First-principles data

Within PBEsol+DMFT, rhombohedral Ca7ZnRu2O12 (R32) is found to have a largest lasting moment of a d shell in the paramagnet of 1.675 μB and a largest instantaneous moment of a d shell of 2.034 μB.

Within HSE06, substitutional As on the Cu site in velikite (Cu2HgSnS4) (1 out of 8) is found to have a substitution energy of 3.03 eV.

A neutral N vacancy (next to 2 Al and 3 Mg) in monoclinic Mg3InAlN4 (Cc) (36 atoms per supercell) was studied in LDA, where its calculated widest gap near the Fermi level equals 1.305 eV and its calculated gap between filled and empty levels equals 0.000 eV.

The (001) surface of NiCu2Sn4 (C2/m) (5.1 Å film) was studied in r²SCAN+rVV10, where its surface energy equals 0.83 J/m2.